DFT results

amorphous Ta<sub>2</sub>O<sub>5</sub> film with TiN(001) top and bottom electrodes and 5.2 × 10¹⁴ cm⁻² of extra oxygen, Ta atom (bonded to 1 N at 1.88 Å and 4 O at 1.90 to 2.04 Å; bonded to the added N; 3.8 Å into the amorphous Ta2O5 from the electrode's outer plane) at N on O's site (2.0 Å into the amorphous Ta2O5 from the electrode's outer plane) in a stack by PBEsol ΔSCF on r2SCAN geometries (remark: atoms' shifts narrowly missed their lab check; one small model of the interface; the shift's zero is unsure by a few tenths of an eV) → Ta 4f BE shift (reference: mean peak position in defect-free amorphous Ta<sub>2</sub>O<sub>5</sub>, 3–5.5 Å from the metal) -0.68 eV, initial-state component of the Ta 4f CLS vs. the mean line in defect-free a-Ta<sub>2</sub>O<sub>5</sub> at 3–5.5 Å from the metal -0.40 eV, final-state component of the Ta 4f CLS vs. the mean line in defect-free a-Ta<sub>2</sub>O<sub>5</sub> at 3–5.5 Å from the metal -0.28 eV